Within PBEsol, Si: silicon with 1 B and 3 O added, and 1 Si removed, in charge state −1, structure 1e2c5b is found to have an E − E_start of 0.19 eV.